Q: What does r2SCAN+rVV10 give for an unsupported 8-cation-layer Hf0.5Zr0.5O2 (110) slab cleaved from the monoclinic P21/c phase (alternating Hf/Zr layers, coverage of 1 HCl per 38 Å² surface cell on each side) (remark: the same calculation in HSE06 missed its lab check; sensitive to the arrangement of H; the k-mesh can miss a band edge)?
A: The ionisation energy (from the bulk band edge, face with the higher vacuum level) is 8.21 eV and the ionisation energy (from the bulk band edge, face with the lower vacuum level) is 8.09 eV.